Calculated properties

## CSiGe2 in Pmm2
DFT (PBEsol) results
density of states within about 0.2 eV of the Fermi level: 0.221 states/eV per atom
mean Fermi velocity: 9.208 10⁵ m/s

## HfGe₂ in Cmcm, -2% [001] uniaxial strain
mTASK results
density of states within about 0.2 eV of the Fermi level: 0.255 states/eV per atom

## Rh₅Sn in Cmmm
r²SCAN+SOC results
density of states within about 0.2 eV of the Fermi level: 1.154 states/eV per atom

## φ-AgIn₂, (001)-plane biaxial strain: -3%, cell clamped out of plane
TASK results
density of states within about 0.2 eV of the Fermi level: 0.325 states/eV per atom

## PdIrGe in P4/nmm
hybrid DFT (HSE06) results
density of states within about 0.2 eV of the Fermi level: 0.500 states/eV per atom

## ZrTi₃Sb₂P₂ in P3m1
optB86b-vdW results
density of states within about 0.2 eV of the Fermi level: 0.338 states/eV per atom

## β-Sn in I4₁/amd, (100)-plane biaxial strain: +2.4%, cell clamped out of plane
r²SCAN+D3(BJ)-ATM results
density of states within about 0.2 eV of the Fermi level: 0.455 states/eV per atom
mean Fermi velocity: 12.94 10⁵ m/s
Drude plasma energy (mean over directions): 8.859 eV
resistivity times mean free path, ρλ (mean over directions): 8.835 10⁻¹⁶ Ω m²
energy relative to the unstrained cell: 10.89 meV/atom
mean in-plane stress, positive in tension: 2.558 GPa

## VWCN in Pmn2₁
DFT (PBEsol) results
density of states within about 0.2 eV of the Fermi level: 0.146 states/eV per atom
shear modulus (Hill average): 270.5 GPa
Young's modulus (Hill average): 654.9 GPa
Poisson's ratio (Hill average): 0.211
longitudinal speed of sound in a polycrystal: 8.004 km/s
transverse speed of sound in a polycrystal: 4.846 km/s

## SrLaCu₂P₂ in P3̄m1
rSCAN results
density of states within about 0.2 eV of the Fermi level: 0.321 states/eV per atom

## Ba₂PtZnN in P4/mmm
DFT (LDA) results
density of states within about 0.2 eV of the Fermi level: 0.697 states/eV per atom

## Ta4GaSiN2 in P-6m2, on the lattice of V4GaSiN2
DFT (PBEsol) results
density of states within about 0.2 eV of the Fermi level: 0.386 states/eV per atom

## Fe₂SiGe in P4/mmm
DFT (LDA) results
density of states within about 0.2 eV of the Fermi level: 0.319 states/eV per atom
mean Fermi velocity: 2.391 10⁵ m/s
shear modulus (Hill average): 93.15 GPa
Young's modulus (Hill average): 248.3 GPa
elastic constant C11: 365.4 GPa
elastic constant C12: 228.6 GPa

## NbNi₄ in I4/m
DFT (r2SCAN) results
density of states within about 0.2 eV of the Fermi level: 1.148 states/eV per atom

## Ba₃Si₅ in P6̄2m
DFT (r2SCAN) results
density of states within about 0.2 eV of the Fermi level: 0.329 states/eV per atom

## L12 TiNi3 in Pm-3m
r²SCAN+SOC results
density of states within about 0.2 eV of the Fermi level: 0.399 states/eV per atom

## Ti₂Si in P6̄2m
rSCAN results
density of states within about 0.2 eV of the Fermi level: 0.512 states/eV per atom